First-principles data

HSEsol predicts that monoclinic C₄Cl₆Ge₂O₄Ru (#14) has a theoretical smallest direct gap of 4.384 eV. MACE-MPA-0 (machine-learned potential) predicts that tetragonal Ca₃PbSe₄ (#123) has a formation energy of -1.7 eV per atom.